Computed values

We ran HSE06 on Al on Zr's site next to a vacancy of O in monoclinic ZrO2 (P21/c) (charge +2, spin 1/2, on the O site with 3 Zr at a mean 2.09 Å, about C1 symmetry, nucleus: Zr with 7 O at 2.04 to 2.30 Å, 4.35 Å from the atom with the most spin) (remark: the isotropic part is numerically unsure by about 3 MHz; the isotropic part lacks core polarization) and found that its principal ⁹¹Zr hyperfine value (smallest in size) is -3.75 MHz, its principal ⁹¹Zr hyperfine value (middle in size) is -3.89 MHz and its principal ⁹¹Zr hyperfine value (largest in size) is -8.81 MHz.